DFT results

1. MoTaS3Te in P3m1: rVV10 volume 21.1 Å³/atom